Computed values

[r²SCAN ΔSCF on r²SCAN+rVV10 geometries] bare NiAl(110) surface, Ti atom (bonded to 4 O, and to Ni of the surface) of intact adsorbed Ti(OMe)4, 1.08 nm⁻² coverage (remark: not checked against measurements; less sure for a transition metal in a compound): core-level Ti 2p3/2 binding-energy shift (relative to Ti bonded to 4 O in gaseous Ti(OMe)4, after adding the adsorbate-free surface's work function) = -2.27 eV, initial-state part of the Ti 2p3/2 shift (relative to Ti bonded to 4 O in gaseous Ti(OMe)4, after adding the adsorbate-free surface's work function) = 1.46 eV, final-state (screening) part of the Ti 2p3/2 shift (relative to Ti bonded to 4 O in gaseous Ti(OMe)4, after adding the adsorbate-free surface's work function) = -3.73 eV
[LC-ωPBE-D3(BJ)/SMD//B3LYP-D4] the aqueous cleavage of the Si-O bond of SiF3-OSi(OSiH3)3 (a cluster model of SiO2) by acid hydrolysis with H3O⁺, 3 further explicit waters, etchant at 1 mol/L, associative path (remark: this method missed its lab check; probably too high, as the hydronium must stay beside the bond): complexation free energy at 25 °C (reactant complex minus separated reactants) = 41.1 kJ/mol, Gibbs free energy of the first transition state (Si-O bond formation) relative to the separated reactants at 25 °C = 61.6 kJ/mol, relative Gibbs energy of intermediate 1 (adduct, 25 °C, separated reactants = 0) = 48.4 kJ/mol, free energy of intermediate 2 (an adduct) with respect to the isolated reactants at 25 °C = 55.2 kJ/mol, relative Gibbs energy of the third transition state (hydrogen transfer, 25 °C, separated reactants = 0) = 59.6 kJ/mol, Gibbs free energy change for forming the third intermediate (adduct) from the isolated reactants at 25 °C = 53.8 kJ/mol
[RPBE ΔSCF on r²SCAN+rVV10 geometries] bare NiSi(010), in the setting Pnma, whose b is the shortest axis, surface Ni atom (bonded to 4 Si, and to Cl of the adsorbate; 0.2 Å above the adsorbate-free surface's top heavy atom) beside intact adsorbed TaCl5, coverage 0.89 per nm² (remark: its lab check passed, but had no case like this; the thin slab distorts; the surface is metastable, as it has a lower form; its calibration, in a metal, may not carry over; at best metastable, as a reacted form is lower): Ni 2p3/2 binding energy (referenced to the Fermi level, calibrated to one measured line) = 852.88 eV
[r²SCAN+rVV10] α-cristobalite SiO2(101) with 4.9 single silanols per nm², etch step (*O)Si(CH3)3 + HCl(g) → *OH + SiCl(CH3)3(g) (HCl breaking the last Si-O back bond), 1.63 nm² cell: top of the slab's occupied states relative to vacuum at the end of the step, with any evolved gas removed = -8.30 eV, vacuum-aligned lowest unoccupied level of the product slab, free of gaseous products = -1.59 eV, Δμ per cell along the outward normal (final minus initial surface, any gaseous product removed) = -0.21 e Å
[HSE06-D3(BJ)//r²SCAN+rVV10 with a ωB97M-V cluster correction] Si(100)-(2×1), with one H on each dimer atom, etch step H(g) → H (on the site's own Si), with the surface's Ge-Si parted (the first reaction of H• near the Si-Si dimer bond of (*Ge)(*Si)(*SiH)SiH; Ge in place of one of the site's Si neighbours), 1.18 nm² cell (remark: not checked against measurements): reaction energy referenced to the separated reactants = -1.14 eV
[r²SCAN+rVV10] amorphous HfO2 with 6.7 OH per nm², after adsorbing 3.3 HCl per nm², 1.20 nm² cell (remark: a rebuilt layer, which a real surface needn't reach; one patch of a glass that a learned potential made): mean Bader charge per added hydrogen atom bonded to 1 O = 0.63 e, mean bonded H-O interatomic distance, added H attached to 1 O = 0.982 Å
[HSE06 on r²SCAN geometries] In-Ga-Zn oxide (amorphous, 2:1:1 metal atomic ratio), O vacancy (charge +1; the missing O was bonded to 2 In and 2 Zn; nearest metals Zn at 1.9 Å, Zn at 2.0 Å, In at 2.4 Å, In at 2.5 Å and Ga at 3.3 Å) (remark: not checked against measurements; a learned potential made the glass; it may ionize in a larger cell; this form is never the stable one in HSE06): In, Ga and H hyperfine-induced ESR width (SD of the full spectrum about its centre) = 64.7 mT, standard deviation of the full EPR spectrum due to In, Ga and H hyperfine splittings excluding the largest-contributing nucleus = 36.6 mT, spin participation ratio (as a fraction of a cell of about 170 atoms) = 0.077
[PBE0-D3(BJ)//ωB97X-D3(BJ)] the gas-phase dissociation PCl2(NCO) → PCl2 + NCO (remark: not checked against measurements): bond dissociation energy (BDE) at 0 K = 3.53 eV